- free-standing α-Al2O3(0001) slab (corundum, R-3c) with 7 cation layers, indexed on a 4.8 × 4.8 × 13.0 Å cell, 2×2 cell, bare, doped with 2 Ca for Al and 1 O vacancy per 78 Å² cell, dopants in the middle layers: r2SCAN on r2SCAN+rVV10 geometries (remark: not checked against measurements; includes a lasting rearrangement of the host) solution energy (taking up rock-salt CaO and giving off corundum) 2.258 eV per Ca, absolute change in vacuum-level offset upon doping 0.43 eV